| Crystal | System | Method | Remark | Isotropic ¹⁷O hyperfine coupling [MHz] | Principal ¹⁷O hyperfine value (smallest in size) [MHz] | Principal ¹⁷O hyperfine value (middle in size) [MHz] | Principal ¹⁷O hyperfine value (largest in size) [MHz] |
|---|---|---|---|---|---|---|---|
| amorphous InGaZnO4 (cooled at 3 K/ps) | O atom (neighbours Ga at 1.89 Å (which has 5 O), In at 2.14 Å (6 O), In at 2.24 Å (4 O), In at 2.28 Å (6 O); 2.93 Å from the defect) at an O vacancy holding one H (charge 0; as H on metal; the missing O was bonded to 2 In and 1 Zn; nearest metals In at 1.9 Å, In at 2.1 Å, Zn at 2.1 Å, Ga at 3.3 Å and Zn at 3.4 Å) | r²SCAN | not checked against measurements; a learned potential made the glass; it may ionize in a larger cell; this form is never the stable one in HSE06 | -60.2 | -54.2 | -54.3 | -72.2 |